{"formula": "zinc-blende SiGe", "sg": "F-43m", "case": "interstitial H next to interstitial O, an ordered alloy, charge -1, atom: Si with 1 H at 1.59 Å, 1 O at 1.64 Å and 3 Ge at 2.36 to 2.58 Å, 1.6 Å from the defect", "xc": "r2SCAN ΔSCF", "remark": "such values missed their lab check; one k-point can split like atoms by about 0.3 eV; the frozen core may make Si's shifts 10 to 20% too large", "initial-state part of the Si 2p shift (relative to the perfect crystal) [eV]": -0.54, "final-state (screening) part of the Si 2p shift (relative to the perfect crystal) [eV]": 0.36}
{"formula": "α-cristobalite SiO2(101) at a single-silanol coverage of 4.9 groups/nm²", "case": "etch step (*O)3SiF + HCl(g) + H2O(g) → (*O)2SiClF + *OH + H2O(g) (HCl breaking the Si-O back bond, with H2O as the proton's relay), cell area 1.63 nm²", "xc": "HSE06-D3(BJ)//r2SCAN+rVV10 with a CCSD(T) cluster correction", "remark": "r2SCAN+rVV10 missed its lab check on barriers", "transition-state energy (relative to the separated reactants) [eV]": 0.80, "reverse barrier (from the adsorbed products) [eV]": 0.39}